Simulation summary

GGA-PBEsol predicts that YWN3 (C2/m) has a Debye temperature from elastic constants of 421.5 K.
GGA-PBEsol gives Cd5S4Se (I-4) a Debye temperature from elastic constants of 210.8 K.
SevenNet-0 (machine-learned potential) predicts that LiCuAg₂ZrSe₄ (No. 111) has a Debye temperature from elastic constants of 183.5 K.
MACE-MPA-0 (machine-learned potential) gives HfZrSi4C6 (Cm) a Debye temperature from elastic constants of 477.2 K.
MACE-MPA-0 (machine-learned potential) gives BaSr₂TiAl₂O₉ (No. 164) a Debye temperature from elastic constants of 566.4 K.
PET-OMat-S (machine-learned potential) predicts that Ga5AlP4As2 (Cm) has a Debye temperature from elastic constants of 389.1 K.
PET-OMat-S (machine-learned potential) predicts that SrCaRuCuZn₆ (No. 8) has a Debye temperature from elastic constants of 205.3 K.
GGA-PBEsol predicts that AuCu₂Mg (No. 22) has a Debye temperature from elastic constants of 268.8 K.
HSE gives CsRbPdSe₂ (No. 12) a Debye temperature from elastic constants of 162.4 K.
LDA predicts that MgZr₃ (No. 59) has a Debye temperature from elastic constants of 337.1 K.
PET-MAD-S 1.6 (machine-learned potential) predicts that Sc₄SbTeS₂ (No. 10) has a Debye temperature from elastic constants of 374.1 K.
HSE predicts that BaSrNiF₆ (No. 156) has a Debye temperature from elastic constants of 311.4 K.
PBEsol+U predicts that BaSrZrTiO₆ (No. 216) has a Debye temperature from elastic constants of 591.6 K.
GGA-PBEsol predicts that Cs2SnCl3Br (I4mm) has a Debye temperature from elastic constants of 138.7 K.
MACE-MPA-0 (machine-learned potential) predicts that La₂Lu₄IrTe₂ (No. 38) has a Debye temperature from elastic constants of 176.1 K.
MACE-MPA-0 (machine-learned potential) predicts that NbWPtAl3 (R3m) has a Debye temperature from elastic constants of 361.4 K.